Simulation summary

Task: estimate the DFT-r2SCAN result for a Zn-for-Cu substitution (Zn$_{\mathrm{Cu}}$) in ZrAuCu (P$\bar{6}$m2, #187) (1 in every 12 substituted).
Answer: unit cell dimension a 4.485 Å, c 2.922 Å, average distance from the impurity site to the 11 nearest atoms 2.878 Å and atomic volume change ΔΩ/Ω$_0$ 0.148 %

Task: estimate the DFT-r2SCAN result for Ag$_6$Sn$_5$ (C2/c, #15).
Answer: DOS near E$_F$ (about ±0.4 eV) 0.356 states/eV per atom

Q: What does DFT-HSE06 give for Sn$_2$SiTe$_3$S (Cm, #8)?
A: The ΔE$_f$ is -0.2 eV per atom.

Q: What does DFT-PBEsol give for CaMg$_3$Nb$_2$N$_6$ (P1, #1)?
A: The polycrystalline longitudinal sound velocity is 7.413 km s⁻¹, the polycrystalline transverse sound velocity is 3.887 km s⁻¹ and the Debye temperature from elastic constants is 551.5 K.